DFT results

Task: estimate the DFT-r2SCAN result for CrMn2GeN (P-4m2).
Answer: volume 12.8 Å³ per atom

Q: What does DFT-r2SCAN give for LiSn (P2/m)?
A: The bulk modulus is 38 GPa.

Task: estimate the r²SCAN shifted to the HSE06 gap result for monoclinic AlCa2F8 (No. 12).
Answer: calculated onset above band gap 0.03 eV, onset of direct absorption at 10 per μm 1.99 eV and efficiency of an ideal solar cell 0.5 μm thick by direct absorption 23.3 %

Task: estimate the DFT-r2SCAN result for diaspore (AlO(OH)) (Pnma).
Answer: electron density of states mass 0.41 m_e, effective density of conduction states at 300 K 6.6e+18 per cm³, distance to the next conduction band 2.03 eV, hole mass 2.7 m_e, hole density of states mass 3.4 m_e and effective density of valence states at 300 K 1.6e+20 per cm³

Task: estimate the DFT-r2SCAN result for Au14SnSb (Amm2).
Answer: volume 19.3 Å³ per atom

Q: What does DFT-r2SCAN give for hexagonal Zn3LuN3 (No. 194)?
A: The energy above hull is 0.0 meV/atom, the cohesive energy is 3.95 eV/atom and the density is 8.19 g/cm³.

Q: What does DFT-r2SCAN give for tetragonal SnZn3Ag4Ba2 (No. 115)?
A: The electrons per atom (filled shells, Sn 5s) is 1.7, the band centre from the Fermi level (filled shells, Sn 5s) is -7.21 eV, the electrons per atom (filled shells, Sn 5p) is 3.6 and the band centre from the Fermi level (filled shells, Sn 5p) is -2.30 eV.

Q: What does DFT-r2SCAN give for Zr2Fe2GeSiC (Cm)?
A: The resistivity times mean free path along worst axis is 36.4 ×10⁻¹⁶ Ω m².